First-principles data

crystal  system  theory  remark  C_Q(¹⁷O) [MHz]  η (EFG)
InGaZnO4 in the amorphous state  O atom (bonded to 2 In and 1 Ga; 3.13 Å from the defect) at interstitial H (charge -1; as a hydroxyl; nearest metals Ga at 2.4 Å, Ga at 2.6 Å, Zn at 2.9 Å, In at 2.9 Å and Zn at 3.0 Å)  r2SCAN  such values missed their lab check; a learned potential made the glass; it may ionize in a larger cell; metals trap two of the electrons, and in HSE06 such forms are almost never as stable as charge +1; includes a lasting rearrangement of the glass  4.86  0.66